## gaseous GaCl3(PH3), name: trichloro(phosphine)gallium
ωB97M-V//ωB97X-D3(BJ) results
Cl 3p contribution to the orbital from which the electron is removed in vertical ionisation: 66 %
P 3p contribution to the orbital from which the electron is removed in vertical ionisation: 24 %
P 3s contribution to the orbital from which the electron is removed in vertical ionisation: 6 %
rms radius of the hole orbital for vertical ionization: 2.4 Å

## c-In2O3, complex formed by an In vacancy and H in an interstitial position, defect charge -1, S = 1/2, In position (6 × O, d_avg = 2.19 Å), ~C1 point symmetry
r²SCAN on HSE06 geometries results
remark: this charge is never the stable one
total net spin on hydrogen atoms: 0.00 electrons
total net spin on indium atoms: -0.02 electrons
total net spin on oxygen atoms: 1.03 electrons

## monoclinic HfO2, native O interstitial, spin magnetic moments of 0 and 1 μB in charge states 0 and -1, respectively
DD-r²SCAN results
remark: a lower electronic state was found; one charge is never the lowest (negative U); such values missed their lab check
vertical optical transition energy for electron ionization at q = -1: 6.41 eV

## (Y, Ta) co-doped monoclinic ZrO2 (P21/c) with 6.25% Y and 6.25% Ta on the cation sites, zero external stress, random alloy modelled by one Zr28Y2Ta2O64 SQS
r²SCAN results
remark: not checked against measurements
relative energy (polar Pca2_1 phase = 0): -44.2 meV per formula unit

## single Ru adatom on the W(110) surface alloy with 25 at.% Zr in the outermost layer
GGA-PBEsol results
remark: the same calculation in r2SCAN+rVV10 missed its lab check on metal adatoms; the added element's arrangement is assumed
E_ad, free-atom reference (negative for exothermic adsorption): -7.619 eV

## wurtzite InN (space group P63mc), interstitial Si
r²SCAN results
silicon Bader net charge at a total defect charge of +4: 3.10 e

## Ti5Si3 (space group #193), Au diffusion by exchange with a vacancy, replacing titanium, paired with a vacancy on the Ti sublattice, rich limits from elemental solids or vacancy formation energy falling to zero, secondary compounds ignored
optB86b-vdW on r²SCAN geometries results
remark: the same calculation in r2SCAN missed its lab check; diffusion in real samples may be far faster
E_a for diffusion, equilibrium c_v, Ti-rich: 5.22 eV
E_a for diffusion, equilibrium c_v, Si-rich: 3.98 eV

## Y/V co-doped tetragonal ZrO2 (P42/nmc) with 9.38% Y and 9.38% V on the cation sites, zero external stress, random alloy modelled by one Zr26Y3V3O64 SQS
r²SCAN+rVV10 results
remark: not checked against measurements
minimum pseudocubic lattice parameter: 5.096 Å
middle pseudocubic lattice parameter: 5.120 Å
longest edge of the pseudocubic cell: 5.202 Å